Simulation summary

At the HSE06 ΔSCF on r²SCAN+rVV10 geometries level, a C atom (in C5H14InO; bonded to H, O and 2 C) of reacted InMe2(OiPr) (turned into C5H14InO (with H from the slab, on O)) on (101) surface of α-cristobalite SiO2 with a single-silanol density of 4.9 nm⁻² (adsorption density 0.61 nm⁻²) (remark: not checked against measurements; other products may be lower) shows a core-level C 1s binding-energy shift (relative to C bonded to H, O and 2 C in gaseous InMe2(OiPr)) of 1.44 eV.
According to PBEsol on rescaled r²SCAN geometries, Br trapped at a vacancy in Ru [P63/mmc] (Br next to 12 Ru) (remark: not checked against measurements; the small cell strains the interstitial, raising its energy) has a vacancy trapping energy of interstitial bromine neglecting zero-point energy (positive when trapping is favorable) of 8.80 eV and an energy released when the vacancy captures an interstitial Br atom (positive if exothermic, with r²SCAN zero-point correction) of 8.84 eV.
At the r²SCAN-D4/SMD//B3LYP-D4 with no outer waters level, the aqueous conversion of [Ga(C3H4N2)(OH)(H2O)4]²⁺ (octahedral, singlet, ligand bound by 1 ring N, protonated at ring N) to [Ga(C3H4N2)(OH)(H2O)3]²⁺ (trigonal bipyramidal, singlet, ligand bound by 1 ring N, protonated at ring N) (balanced by liquid water; ligand, in any protonation state: pyrazole) (remark: not checked against measurements) shows a ΔG⦵ at 25 °C of 24.1 kJ mol⁻¹.
According to r²SCAN, an O atom (bonded to 2 In and 1 Ga; 2.94 Å from the defect) at interstitial H (charge +1; as a hydroxyl; nearest metals Ga at 2.3 Å, Ga at 2.5 Å, In at 3.2 Å, Ga at 3.4 Å and In at 3.5 Å) in amorphous InGaZnO4 (cooled at 270 K/ps) (remark: such values missed their lab check; a learned potential made the glass; includes a lasting rearrangement of the glass) has a NQCC C_Q for ¹⁷O of 4.76 MHz and an EFG tensor asymmetry of 0.72.
At the r²SCAN level, O interstitial in 5:1:6 (In:Ga:Zn) amorphous In-Ga-Zn oxide (at a site where it rests at charge 0 as a peroxide ion, with O bonded to Ga at 1.88 Å, In at 2.37 Å, and O bonded to Zn at 2.01 Å, Zn at 2.12 Å, In at 2.36 Å, Fermi level at the conduction band minimum, against ½O2) (remark: a learned potential made the glass; not checked against measurements, and a related check on crystals missed; a single hole may be bound too weakly; one site in one model; includes a lasting rearrangement of the glass) shows an E_form, charge state -1 of 0.11 eV.
According to HSE06 ΔSCF on r²SCAN geometries, the phosphorus vacancy in zincblende GaP [F-43m] (charge +1, atom: Ga with 3 P at 2.31 Å, 2.7 Å from the defect) (remark: such values missed their lab check, which had only other elements) has a Ga 2p binding energy shift with respect to the pristine bulk of 0.78 eV.
According to transition-state theory on optB88-vdW//r²SCAN+rVV10, the reaction Ru(EtCp)2 → C14H17Ru* + H* (by C-H scission, on the surface's metal atoms; Ru(EtCp)2 = bis(ethylcyclopentadienyl)ruthenium) at a full inhibitor layer of trimethoxy(phenyl)silane (bound by SiPh(OMe)3 → SiC8H11O2* + CH3O*; 1.1 per nm²), less one molecule per cell, on clean TiN (100) facet (lateral cell area 1.78 nm², under 10 Pa of gas) (remark: not checked against measurements; assumes that the H is carried off; from a constrained structure, not a true saddle; other bonds change too; with estimated vibrations) has a lg(r_net / s⁻¹) per site, competing pathways excluded, T = 150 °C of 1.6, a lg(r_net / s⁻¹) per site, competing pathways excluded, T = 250 °C of 1.8 and a lg(r_net / s⁻¹) per site, competing pathways excluded, T = 350 °C of 1.4.
At the RPBE//rev-vdW-DF2 level, the reaction Mo(N(CH3)2)4* → Mo(CH3NCH2)(N(CH3)2)3* + H* on Mo(110) precovered with 3.4 N(CH3)2 per nm² (A = 1.75 nm²) (remark: the barrier may be too low, as DFT didn't follow the whole path) shows an apparent activation energy relative to the gas-phase reactant of 4.35 eV and a change in transition-state energy from the clean surface, with both energies relative to the gas of 4.61 eV.
According to r²SCAN, an interstitial nitrogen atom neighboring an interstitial nitrogen atom in diamond cubic Si [Fd-3m] (charge 0, C2h symmetry, local vibrational mode: the 5th highest of 8, mostly of atoms other than the defect's N and N) has a ¹⁴N → ¹⁵N isotope shift of the harmonic frequency with both defect N atoms substituted of -1.5 cm⁻¹.
According to r²SCAN, an interstitial fluorine atom in monoclinic HfO2 [P21/c] (spin-polarized, total moment 1 μB at charge state 0 and 0 μB at charge state -1, not the lowest-energy structure but a metastable one at charge state 0) (remark: from an extrapolated curve; such barriers missed their lab check, and real ones can be far lower) has an electron capture barrier from Marcus theory (initial charge state 0) of 1.31 eV.
At the r²SCAN+rVV10 with PBEsol's Born charges and ε∞ level, perovskite-type BaTiO3 ((001) film clamped to the lattice of SrVO3, space group P4mm, pseudocubic axes a ≤ b, single domain at 0 K and fixed strain) (remark: this method missed its lab check; the cell is polar, so this may be a frozen ferroelectric's response) shows a relative permittivity normal to the film between −1 and +1 MV/cm of 16.5, an out-of-plane induced polarization at 1 MV/cm (stiffer sense) of 1.37 μC/cm² and an energy density ∫E dP on charging to 1 MV/cm in the stiffer of the two out-of-plane directions of 0.68 J/cm³.
According to r²SCAN, boron substituting for silicon neighboring interstitial carbon in 4H-SiC (4H, q = +1, Si site (4 × C at 1.88–1.89 Å)) has a QTAIM charge of a single C atom 0.7 Å away from the defect centre of -0.71 e, a QTAIM charge of a single C atom 1.8 Å away from the defect centre of -1.78 e, a 2-atom average QTAIM charge for the lower-valued of 2 kinds of C site 1.9 Å from the defect centre of -2.58 e, a Bader charge of one C atom 1.9 Å from the defect center (higher value of the 2 types at that distance) of -1.75 e, a 2-atom average QTAIM charge for the lower-valued of 2 kinds of Si site 3.0 Å from the defect centre of 2.65 e and a Bader charge of one Si atom 3.0 Å from the defect center (higher value of the 2 types at that distance) of 2.71 e.